- Sr2Zr2P3Cl3 in Amm2, #38, at a pressure of 2 GPa: SCAN DOS within ~0.2 eV of EF 0.065 states/eV per atom
- ZrAl2Sn in Pmm2, #25, +2% axial strain in the [100] direction: MS2 DOS within ~0.2 eV of EF 0.426 states/eV per atom
- Ta3Te4 in C2/m: PBE DOS within ~0.2 eV of EF 0.509 states/eV per atom
- NbCrAlC in P-6m2, #187, +2.4% biaxial strain parallel to (11-20): PBEsol DOS within ~0.2 eV of EF 0.707 states/eV per atom, ΔE vs. the undeformed cell 16.78 meV atom⁻¹, direction-averaged in-plane stress σip (positive for tension) 8.741 GPa